DFT results

compound & symmetry & case & theory & remark & result \\
\hline
unsupported 5-cation-layer Hf0.5Zr0.5O2 (101) slab cleaved from the tetragonal P42/nmc phase & - & indexed using lattice parameters 3.6, 3.6 and 5.2 Å, alternating planes of hafnium and zirconium, uptake of 1 HCl per 45 Å² cell on each face & r2SCAN+rVV10 & not checked against measurements & longitudinal surface stress along the 7.16 Å edge of the surface cell (negative if compressive) 2.55 N/m; surface stress component perpendicular to the 7.16 Å axis (positive in tension) 3.79 N/m; unsigned shear surface stress along the cell's 7.16 Å side 0.16 N/m \\
titanium nitride Ti2N & P4_2/mnm & Pt in solid solution, rich limits from the elemental reference phases or the onset of spontaneous vacancy formation, neglecting secondary compound phases & RPBE on r2SCAN geometries & the same calculation in r2SCAN missed its lab check & equilibrium Ea for Ti-vacancy-assisted diffusion from the ground-state site, Ti-rich 5.31 eV; equilibrium Ea for Ti-vacancy-assisted diffusion from the ground-state site, N-rich 3.19 eV \\
the gas-phase ligand exchange In(CH3)3 + AlH(CH3)2 → InH(CH3)2 + Al(CH3)3 & - & - & PBE0-D3(BJ)//ωB97X-D3(BJ) & not checked against measurements & ΔHr(T = 298 K) -25.3 kJ/mol \\
bare Au(111) surface & - & ordered monolayer of the carboxylic acid C5H10O2 (R-COOH → RCOO* + ½ H2, R = butyl), 4.58 × 10¹⁴ molecules/cm², 1 per cell & r2SCAN+rVV10 on rev-vdW-DF2 geometries & not checked against measurements; without the herringbone reconstruction & grafting energy per molecule from the vapour onto the ungrafted surface (favourable when negative) -0.06 eV; work function of the unfunctionalized surface 5.25 eV \\
Si(100)-(2×1) with two Cl per dimer, one on each dimer atom & - & reaction aniline → NHPh* + H* (by N-H scission, opening one of the surface's Si-Si bonds), 1.18 nm² slab cell, gas phase at 10 Pa & transition-state theory on rev-vdW-DF2//r2SCAN+rVV10 & this method missed its lab check on sticking probabilities; with estimated vibrations & log10 of the surface reaction rate constant relative to the adsorbed state, k in s⁻¹, T = 250 °C -2.4 \\
Hf(OtBu)4 adsorbed on TiN(111), with a full layer of O in the places of the next N, and H on one O in three & - & molecular adsorption, coverage 0.62 nm⁻² & r2SCAN+rVV10 & an idealized termination; at best metastable, as a reacted form is lower in r2SCAN+rVV10 & total Bader charge summed over the adsorbate atoms, net of nuclear charge 0.12 e; work function change upon adsorption -0.45 eV \\
bare Cu(100) surface & - & ordered monolayer of the thiol C18H38S (R-SH → RS* + ½ H2, R = octadecyl), 5.26 × 10¹⁴ molecules/cm², 2 per cell & rev-vdW-DF2 & without the metal adatoms that real thiolates bind & number of gauche defects in the chains 0 per cell; average number of bonds between adsorbate and surface, Nb 4 per molecule; mean S_ads–Cu_surf bond length 2.38 Å \\
an adlayer of CH3O on Hf/N-terminated HfN(100) & - & 1.03 nm² cell & rev-vdW-DF2 & the program warned about an electronic state & work function Φ at 1.0 nm⁻² 2.96 eV; Bader net charge per adsorbed species (mean) at 1.0/nm² -0.68 e; work function Φ at 7.8 nm⁻² 3.17 eV; Bader net charge per adsorbed species (mean) at 7.8/nm² -0.60 e; work function Φ at 8.8 nm⁻² 3.19 eV; Bader net charge per adsorbed species (mean) at 8.8/nm² -0.59 e \\
step from cyclo[CH(O)CHCHCHCHCH]* and O* (initial state) to cyclo[CCHCH(O)CHCHCH]* and OH* (final state) on the Mo(321) facet & - & - & rev-vdW-DF2 & this method missed its lab check & Ea relative to separately adsorbed reactants 1.50 eV \\
NiAl & Pm-3m & Co migration by the vacancy mechanism, on Ni's site, paired with a vacancy of Ni & optB86b-vdW on r2SCAN geometries & the same calculation in r2SCAN missed its lab check; an upper bound & activation energy of diffusion at a fixed vacancy concentration 2.95 eV \\
atomic O adsorbed on Si-terminated tetragonal MoSi2(112) precovered with 12.1 O per nm² & - & 1.24 nm² cell & optB88-vdW//rev-vdW-DF2 & the same calculation in rev-vdW-DF2 missed its lab check on clean surfaces; the surface itself rearranges; the layer rearranges into a higher form than its reference, and a lower one may exist; the layer has a lower arrangement that the search missed; may include a further rebuilding of the surface & formation energy (reference species: H2O(g), H2(g)) -0.73 eV; shift in adsorption energy vs. the clean surface (positive if weaker) 0.29 eV \\
H loss from cyclo[C(CH2CH2)CHCHCHCH]* to the surface, giving cyclo[C(CHCH2)CHCHCHCH]* + H*, on Ru(10-11) & - & - & r2SCAN+rVV10//rev-vdW-DF2 & the same calculation in rev-vdW-DF2 missed its lab check & forward activation barrier from the adsorbed reactant 0.29 eV \\
AlN & P63mc & ordered alloy with As on 1 of 8 N sites, wurtzite structure, neutral Al8N7As cell of symmetry P3m1, in shear on (10-10) along [-12-10], other stresses relaxed & RPBE & - & true shear stress at a shear strain of 17.5% 11.3 GPa; true shear stress at a shear strain of 19.2% 11.4 GPa; true shear stress at a shear strain of 20.1% 11.3 GPa; true shear stress at a shear strain of 21% 11.3 GPa; true shear stress at a shear strain of 24.5% 11.6 GPa; true shear stress at a shear strain of 28% 11.3 GPa \\
dissociation of an isolated CH2Cl2 molecule into CHCl2 and H⁻ upon capture of a free electron & - & - & ωB97M-V//ωB97X-D3(BJ) & not checked against measurements & Eth (thermochemical, 0 K) 3.28 eV \\
freestanding HfO2 membrane with (111) faces and 5 cation layers, derived from the polar oIII polymorph (Pca2_1) & - & c as the polar axis, 1 O removed from each side per 45 Å² cell, 2 F added for every O removed & r2SCAN+rVV10 & not checked against measurements & cation layer 1–2 spacing (numbering from the +P face) 2.967 Å; cation layer 2–3 spacing (numbering from the +P face) 2.964 Å; cation layer 3–4 spacing (numbering from the +P face) 2.972 Å; cation layer 4–5 spacing (numbering from the +P face) 2.986 Å \\
amorphous 4:2:3 indium-gallium-zinc oxide & - & O atom (neighbours Ga at 1.89 Å (which has 4 O), Ga at 2.11 Å (5 O), In at 2.16 Å (5 O), Zn at 2.17 Å (4 O); 1.68 Å from the defect) at an O vacancy (charge +2; the missing O was bonded to 1 In, 1 Ga and 1 Zn; nearest metals Zn at 2.0 Å, Ga at 2.5 Å, In at 2.5 Å, Zn at 3.2 Å and Ga at 3.6 Å), broadening of 1 eV, energy axis shifted so the ZnO peak matches experiment & LAK with a full core hole on r2SCAN geometries & not checked against measurements; a learned potential made the glass & absolute height of the 1st of 2 peaks in the oxygen K-edge absorption spectrum 1.52 Mb; oxygen K-edge photoabsorption cross section at peak 2 of 2 0.78 Mb \\
tBuNH2 adsorbed on α-quartz SiO2(0001) with 9.7 geminal silanols per nm² & - & molecular adsorption, coverage 0.70 nm⁻² & HSE06-D3//r2SCAN+rVV10 & the same calculation in r2SCAN+rVV10 missed its lab check & adsorption energy, defined as E(adsorbate/surface) − E(surface) − E(free adsorbate) -0.83 eV \\
clean Ir(111) surface & - & C atom (in C2H6ClSi; bonded to 3 H and Si; one of 2 alike) of reacted SiMe2Cl2 (split into C2H6ClSi (on Ir) and Cl (on Ir)), adsorbed at an areal density of 0.98/nm² & r2SCAN on r2SCAN+rVV10 geometries & other products may be lower & C Bader charge (ground state) -0.76 e; Bader charge of C with the core hole (hole charge included) -1.42 e; increase in the adsorbate's Bader electron population with the core hole (an overestimate of the charge transfer) 0.64 \\
polar orthorhombic (Pca21) ZrO2 with Y on 6.25% of the cation sites and compensating vacancies on 1.56% of the O sites & - & uniform switching with polar-spacer interchange, (111) film, ε_biax = 0%, one quasirandom Zr30Y2O63 cell & r2SCAN+rVV10 & - & V‡ per cation site 34.19 Å³; calculated band gap Eg (at the transition state) 4.03 eV \\
HfSiO4 & I4_1/amd & defect pair of N at the O position and an O monovacancy (N_{O}–V_{O}), charge +1, atom: N with 1 Si at 1.63 Å and 2 Hf at 2.15 Å, part of the defect & PBEsol ΔSCF on r2SCAN geometries & such values missed their lab check & N 1s binding energy minus that of nitrogen substituting for oxygen in charge state -1 1.18 eV \\
rutile TiO2/SiO2 (100) superlattice & - & 2 and 2 cation planes in turn, stress-free, space group Pmn21, the ideal rutile cell's axes & r2SCAN+rVV10 & this method missed its lab check; undoped rutile TiO2 comes out much too soft & soft-mode frequency along the a axis 300 1/cm; ω_soft (E ∥ b) 271 1/cm; ω_soft (E ∥ c) 152 1/cm; soft-mode share of the a-axis lattice permittivity 0.55; soft-mode share of the b-axis lattice permittivity 0.49; relative contribution of the soft mode to the lattice dielectric constant along c 0.62 \\
free pair of neutral arsenic and thallium atoms & - & lowest-lying electronic state obtained & scalar-relativistic r2SCAN & - & highest occupied molecular orbital energy at a separation of 1.4 Å -6.21 eV; highest occupied molecular orbital energy at a separation of 1.5 Å -6.06 eV; highest occupied molecular orbital energy at a separation of 1.6 Å -5.92 eV; highest occupied molecular orbital energy at a separation of 1.8 Å -5.64 eV; highest occupied molecular orbital energy at a separation of 2 Å -5.37 eV; highest occupied molecular orbital energy at a separation of 2.2 Å -5.02 eV \\
Ga(NH2)2(g) dissociating to Ga(NH2)(g) and NH2(g) & - & - & B2GP-PLYP-D3(BJ)//ωB97X-D3(BJ) & not checked against measurements & ΔE_diss(0 K) 1.64 eV \\
solid Ga2(tmeda)(Me)6 & - & molecular crystal, space group P21/c, 2 formula units per primitive cell & r2SCAN+rVV10//rev-vdW-DF2 & the same calculation in rev-vdW-DF2 missed its lab check on differences between like compounds & static sublimation energy without vibrational contributions 126.8 kJ/mol; latent heat of sublimation at 298 K 120.5 kJ/mol \\